Calculated properties

VPt$_6$Pd in P4/mmm was studied in HSE12s, where its computed VBM–CBM gap equals 0.00 eV.